At the DFT (r2SCAN) level, Hf3TaZn2 [P4/mmm, no. 123] shows a bulk modulus of 130 GPa.
At the DFT (r2SCAN) level, NiRhP [P-62m] shows a bulk modulus of 228 GPa.
According to DFT (r2SCAN), Sc6P3TeS2 [C2/m, no. 12] has a bulk modulus of 93 GPa.
According to r2SCAN+rVV10, TlAgTeO3 [Iba2, no. 45] has a bulk modulus of 32 GPa.